First-principles data

* (3,3-dimethyl-1-butyne)dicobalt hexacarbonyl on the bare Cu(111) surface, 0.67 intact molecules per nm²: vdW-DF2 (remark: partly dissociated, with a bond stretched by over 18%) shortest bond from adsorbate Co to surface Cu 2.59 Å